First-principles data

Calculations on a C atom (in a molecule with no bond to the surface; bonded to 3 H and Si; one of 6 alike) of intact adsorbed SiMe3(NHSiMe3) on OH- and H-passivated Si(100)-2×1 (one of each per dimer, OH lining one side of the row and H the other) (coverage 0.85 per nm²) with r2SCAN+rVV10 (remark: the surface is metastable, as it has a lower form) yield a r(C-H) of 1.09 Å, a r(C-Si) of 1.87 Å and a height along the surface normal, measured from the adsorbate-free slab's topmost heavy atom of 3.9 Å.

Calculations on a C atom (in CH3; bonded to 3 H, and to C of the surface) of reacted GaMe3 (split into C2H6Ga (on O) and C2H6 (with CH3 from the slab, with no bond to the surface)) on α-cristobalite SiO2(101) with 4.9 OCH3 per nm² (coverage 0.61 per nm²) with r2SCAN+rVV10 (remark: other products may be lower) yield a r(C-H) of 1.09 Å, a d(C_ads–C_surf) of 1.52 Å and a height along the surface normal, measured from the adsorbate-free slab's topmost heavy atom of 1.0 Å.

With r2SCAN+rVV10, we obtain for a C atom (in C2H5; bonded to 2 H and C, and to Si of the surface) of reacted C2H6 (split into C2H5 (on Si) and H (on N)) on pristine (0001) facet of β-phase Si3N4 (coverage 0.67 per nm²) (remark: the surface is metastable, as it has a lower form; other products may be lower) a r(C-H) of 1.09 Å, a C–C bond length of 1.53 Å, a r(C_ads–Si_surf) of 1.87 Å and a height along the surface normal, measured from the adsorbate-free slab's topmost heavy atom of 1.5 Å.

With r2SCAN+rVV10, we obtain for a C atom (bonded to 3 H and C; one of 3 alike) of intact adsorbed GaEt3 on Al2O3 (amorphous, 7.2 surface F per nm²) (coverage 0.90 per nm²) (remark: one small patch, and a learned potential made the glass; the surface is metastable, as it has a lower form; a bond of the surface opens) a r(C-H) of 1.09 Å, a C–C bond length of 1.53 Å and a height along the surface normal, measured from the adsorbate-free slab's topmost heavy atom of 2.2 Å.